[WC] Au3 Ga4 Sr2 Zn1 (P4̄m2, No. 115): theoretical E_g = 0.00 eV